Crystal; Space group; Case; Method; Remark; Result
monoclinic zirconia; P2_1/c, monoclinic; Y–Ge complex (Y_Zr–Ge_Zr), charge -1, atom: Ge with 6 O at 1.85 to 2.11 Å, part of the defect; r2SCAN ΔSCF; such values missed their lab check; "Ge 2p core-level binding energy shift relative to substitutional Ge on the Zr site in charge state 0 -0.23 eV; Ge 2p initial-state CLS vs. Ge_Zr (q = 0) -0.25 eV; Ge 2p XPS shift due to final-state effects (referenced to germanium substituting for zirconium in the 0 charge state) 0.02 eV"
diamond-cubic germanium; Fd-3m, cubic; Ni in an interstitial position (Ni_i), at the measured lattice, charge 0, atom: Ge with 1 Ni at 2.40 Å and 4 Ge at 2.44 to 2.51 Å, 2.4 Å from the defect; PBEsol ΔSCF on r2SCAN geometries; "such values missed their lab check; one k-point can split like atoms by about 0.3 eV"; binding-energy shift of the Ge 2p photoemission peak from its position in the defect-free material -0.07 eV
4H-silicon carbide; -; vacancy–Ge complex (Vac_C–Ge_Si), 4H polytype, charge -2, on the C site with 4 Si at 1.89 Å and the Si site with 4 C at 1.89 to 1.90 Å, atom: Ge with 3 C at 2.00 to 2.04 Å and 1 Si at 2.55 Å, part of the defect; HSE06 ΔSCF on r2SCAN geometries; such values missed their lab check; Ge 2p core-level binding energy shift relative to substitutional Ge on the Si site in charge state 0 -1.78 eV
pseudomorphic Si0.5Ge0.5/Si(001); -; "Ge atom (bonded to 3 Si at 2.38 to 2.42 Å and 1 Ge at 2.43 Å; 3.8 Å from the defect's centre; 0.7 Å into the Si0.5Ge0.5 from the interface) at a Ge vacancy (charge -1; spin moment 1 μB; 3.5 Å into the Si0.5Ge0.5 from the interface) in a stack"; HSE06 ΔSCF; "atoms' shifts narrowly missed their lab check; one small model of the interface; the mean of any spin-split line"; ΔE_B(Ge 2p) relative to the same atom in the defect-free system -0.33 eV
Ge(001)–HfO2 interface; -; "Ge atom (bonded to 1 Cl at 2.22 Å and 3 Ge at 2.43 to 2.55 Å; bonded to the added Cl; 0.8 Å into the Ge from the interface) at a Ge dangling bond (backed by three Ge) with added Cl (charge 0; 0.2 Å into the amorphous HfO2 from the interface) in a stack"; HSE06 ΔSCF; "atoms' shifts narrowly missed their lab check; one small model of the interface; includes a wider rearrangement of the stack"; Ge 2p core-level shift relative to the mean binding energy inside defect-free Ge 0.59 eV